## BBiPt3 [C2/m]
r²SCAN results
unsigned quadrupole coupling constant (QCC) of Bi: 341 MHz
highest zero-field quadrupole resonance frequency of the Bi nuclei: 54.4 MHz

## Ag3Ca6Pd [P2_1/m]
r²SCAN results
formation energy per atom: -0.29 eV/atom